{"compound": "germanium vacancy close to the interface between SiO2 and Si0.75Ge0.25(110) strained to the Si lattice constant", "system": "2.6-Å depth into Si0.75Ge0.25 relative to interface 2, bonded to 4 Si atoms", "method": "HSE06", "remark": "one site in one model; includes a wider rearrangement of the stack; the defect moves or rebonds away from this site; not converged with the cell's size; this method missed its lab check", "effective correlation energy U for defect charge q = -1 [eV]": 0.26}
{"compound": "interstitial C near the interface of SiO2 on the polar faces of 4H-SiC (model 3)", "system": "4.9 Å into the amorphous SiO2 from interface 1, the Si face, (0001), of 4H-SiC against SiO2, bonded to 1 O + 1 Si at charge +2, bonded to 1 O + 2 Si at charge -1", "method": "HSE06", "remark": "one site in one model; includes a wider rearrangement of the stack; the defect moves or rebonds away from this site; not converged with the cell's size; its depth differs with its charge; this method missed its lab check", "effective correlation energy U for defect charge q = +1 [eV]": -0.49}
{"compound": "vacancy on the Ga site near the interface of Al2SiO5 and GaN (0001)", "system": "0.8 Å into GaN from interface 1, Ga-face GaN (0001) / Al2SiO5, mixed 3 N, 1 O coordination", "method": "HISS", "remark": "one site in one model; the defect moves or rebonds away from this site; includes a wider rearrangement of the stack; not converged with the cell's size; the same calculation in HSE06 missed its lab check", "effective correlation energy U for defect charge q = +3 [eV]": 1.19, "effective correlation energy U for defect charge q = +2 [eV]": -0.19}
{"compound": "germanium vacancy close to the Ge(001)/HfO2 interface", "system": "on the Ge side, 1.8 Å from interface 1 (HfO2 on the top (001) face of Ge), site with 4 Ge nearest neighbors", "method": "r2SCAN", "remark": "one site in one model; the defect moves or rebonds away from this site; includes a wider rearrangement of the stack; the same calculation in HSE06 missed its lab check", "effective correlation energy U for defect charge q = +3 [eV]": 0.12}
{"compound": "V_Ga near the Al2O3/In0.5Ga0.5As(001) interface with As termination", "system": "d = 8.3 Å from interface 1 on the In0.5Ga0.5As side, upper In0.5Ga0.5As (001) face with As termination contacting Al2O3, 4×As coordination", "method": "HISS", "remark": "one site in one model; not converged with the cell's size; a broken-symmetry spin state; the same calculation in HSE06 missed its lab check", "effective correlation energy U for defect charge q = -2 [eV]": 0.37}
{"compound": "hydrogen interstitial (H_i) in the vicinity of the bixbyite In2O3(001)–amorphous Al2O3 interface", "system": "site in a-Al2O3 at 0.6 Å from interface no. 2, bound to 1 O in the +1 state and to 2 Al in the -1 state", "method": "r2SCAN", "remark": "one site in one model; its depth differs with its charge; the same calculation in HSE06 missed its lab check", "effective correlation energy U for defect charge q = 0 [eV]": -3.35}
{"compound": "interstitial-type H defect near the boundary of non-crystalline La2O3 on non-crystalline SiO2", "system": "interface 2, depth 1.6 Å into a-La2O3, CN(La) = 1 and CN(O) = 1 for charge +1, CN(La) = 4 for charge -1", "method": "TASK", "remark": "one site in one model; includes a wider rearrangement of the stack; the H stays a proton, with its electrons on the stack's own atoms; not converged with the cell's size; its depth differs with its charge; the same calculation in HSE06 missed its lab check", "effective correlation energy U for defect charge q = 0 [eV]": -2.32}
{"compound": "an O vacancy near the interface of amorphous ZrO2 on amorphous SiO2", "system": "4.1 Å into the amorphous SiO2 from interface 2, at a site bonded to 2 Si", "method": "HISS", "remark": "one site in one model; not converged with the cell's size; the same calculation in HSE06 missed its lab check", "effective correlation energy U for defect charge q = +1 [eV]": -1.84}
{"compound": "interstitial O near the interface of monoclinic HfO2(001) on amorphous SiO2", "system": "5.1 Å into the monoclinic HfO2 from interface 2, bonded to 3 Hf + 1 O at charge +2, bonded to 3 Hf at charge -2", "method": "TASK", "remark": "one site in one model; the defect moves or rebonds away from this site; the same calculation in HSE06 missed its lab check", "effective correlation energy U for defect charge q = 0 [eV]": 0.92, "effective correlation energy U for defect charge q = -1 [eV]": -0.39}
{"compound": "C at an interstitial site near the interface between (0001)-oriented 4H-SiC and its Al2O3 overlayer", "system": "1.7 Å deep in a-Al2O3 on C-face 4H-SiC (000-1), interface 2, bonded to 1 Al and 2 O in charge state 0, to 2 Al and 1 O in charge state -4", "method": "HSE06", "remark": "one site in one model; includes a wider rearrangement of the stack; its rebonding leaves an atom further out short of a bond; involves a charge that breaks a bond of the interface's own; the defect moves or rebonds away from this site; not converged with the cell's size; this method missed its lab check", "effective correlation energy U for defect charge q = -1 [eV]": 0.02, "effective correlation energy U for defect charge q = -2 [eV]": 2.08}
{"compound": "O vacancy near the interface of a Hf0.5Zr0.5O2 and SiO2 bilayer on Si(001), Hf0.5Zr0.5O2 outermost", "system": "4.6 Å into the amorphous Hf0.5Zr0.5O2 from interface 2, the first interface of SiO2 with Hf0.5Zr0.5O2, at a site bonded to 2 Hf + 1 Zr", "method": "TASK", "remark": "one site in one model; a nearby site is lower; a lower state of another sort isn't counted; not converged with the cell's size; a lower structure may be missing; the same calculation in HSE06 missed its lab check", "effective correlation energy U for defect charge q = +1 [eV]": -0.09}
{"compound": "interstitial H near the interface of amorphous La2O3 on amorphous HfO2", "system": "0.1 Å into the amorphous La2O3 from interface 1, bonded to 1 O at charge +1, bonded to 1 Hf + 2 La at charge -1", "method": "TASK", "remark": "one site in one model; the H stays a proton, with its electrons on the stack's own atoms; the same calculation in HSE06 missed its lab check", "effective correlation energy U for defect charge q = 0 [eV]": -2.17}
{"compound": "As_Ga near the HfO2/GaAs(110) interface", "system": "d = 1.1 Å from interface 2 on the GaAs side, lower GaAs (110) face contacting HfO2, 3×As + 1×O coordination", "method": "HSE06", "remark": "one site in one model; this method missed its lab check", "effective correlation energy U for defect charge q = +1 [eV]": -0.37}
{"compound": "a Si vacancy near the interface of SiO2 on Si(001) (model 3)", "system": "7.6 Å into the Si from interface 1, at a site bonded to 4 Si", "method": "HSE06", "remark": "one site in one model; this method missed its lab check", "effective correlation energy U for defect charge q = +1 [eV]": 0.38, "effective correlation energy U for defect charge q = 0 [eV]": 0.52, "effective correlation energy U for defect charge q = -1 [eV]": 0.28}
{"compound": "oxygen interstitial defect in a-Ga-Zn-O, Ga/Zn = 2/1", "system": "at a site where it rests at charge 0 as a peroxide ion, with O bonded to Ga at 1.95 Å, Zn at 2.03 Å, Ga at 2.03 Å, and O bonded to Ga at 1.99 Å, Zn at 2.22 Å", "method": "DD-PBE0", "remark": "a learned potential made the glass; not checked against measurements, and a related check on crystals missed; a single hole may be bound too weakly; one site in one model; includes a lasting rearrangement of the glass; a lower form of another sort isn't counted", "effective two-electron correlation energy (U_eff) [eV]": -1.34}
{"compound": "missing aluminum atom near the interface of Al0.25Ga0.75N coherently grown on GaN(0001)", "system": "4.2 Å into Al0.25Ga0.75N from interface 1, Ga-face (0001) GaN against Al0.25Ga0.75N, site bonded to 4 N", "method": "HISS", "remark": "one site in one model; the defect moves or rebonds away from this site; a broken-symmetry spin state; the same calculation in HSE06 missed its lab check", "effective correlation energy U for defect charge q = +2 [eV]": -1.09, "effective correlation energy U for defect charge q = +1 [eV]": 1.03}